Compound, Symmetry, System, Method, Remark, Result
Mg3CdTe4, P-43m, "point defect P_Te, ordered alloy, chemical potentials referenced to the elemental phases", hybrid DFT (HSE06), not checked against measurements, formation energy with Fermi level in mid gap 1.45 eV; most stable charge with Fermi level in mid gap -1 e; formation energy with Fermi level at valence band top (charge +1) 1.75 eV; formation energy with Fermi level at valence band top (charge -1) 2.83 eV
zinc-blende InSb, F-43m, "Ag on In's site, with the pure elements as reservoirs", rev-vdW-DF2 with HSE06 band edges, an unsure finite-size correction; not checked against measurements, formation energy with Fermi level in mid gap 1.54 eV; most stable charge with Fermi level in mid gap -1 e
MgZn7Se8, F-43m, "point defect Sc_Zn, ordered alloy, Wyckoff 4b, NN: 4 Se, d_avg = 2.47 Å, Δμi = 0 vs. pure elements", r2SCAN with HSE06 band edges, not checked against measurements, formation energy with Fermi level in mid gap -1.84 eV; most stable charge with Fermi level in mid gap 1 e
galena (PbS), Fm-3m, "Cd on Pb's site, with the pure elements as reservoirs", hybrid DFT (HSE06), not checked against measurements, formation energy with Fermi level in mid gap 0.01 eV; most stable charge with Fermi level in mid gap 0.00 e; formation energy with Fermi level at valence band top (charge 0) 0.01 eV
rocksalt PbSe, -, "point defect Ar_i, atoms exchanged with reservoirs of the pure elements", rev-vdW-DF2 with HSE06 band edges, a lower state may be missing; not checked against measurements, formation energy with Fermi level in mid gap 3.15 eV; most stable charge with Fermi level in mid gap 0.00 e
InAl3P4, P-43m, "point defect B_In, ordered alloy, chemical potentials referenced to the elemental phases", r2SCAN with HSE06 band edges, not checked against measurements, formation energy with Fermi level in mid gap 1.30 eV; most stable charge with Fermi level in mid gap 0.00 e
baddeleyite (ZrO2), -, "point defect Mn_i, atoms exchanged with reservoirs of the pure elements", hybrid DFT (HSE06), a lower state may be missing; a hybrid suits this metal reservoir poorly; not checked against measurements, formation energy with Fermi level in mid gap 0.10 eV
GaAl3P4, P-43m, "Co on Al's site, an ordered alloy, with the pure elements as reservoirs", rev-vdW-DF2 with HSE06 band edges, not checked against measurements, formation energy with Fermi level in mid gap 2.34 eV; most stable charge with Fermi level in mid gap -1 e
bixbyite Dy2O3, -, "point defect Pt_i, atoms exchanged with reservoirs of the pure elements", hybrid DFT (HSE06), a lower state may be missing; a hybrid suits this metal reservoir poorly; the guest's 4f shell is frozen; not checked against measurements, formation energy with Fermi level in mid gap 4.14 eV; most stable charge with Fermi level in mid gap 0.00 e; formation energy with Fermi level at valence band top (charge +4) -3.65 eV; formation energy with Fermi level at valence band top (charge +3) -2.23 eV; formation energy with Fermi level at valence band top (charge +2) -0.79 eV; formation energy with Fermi level at valence band top (charge 0) 4.14 eV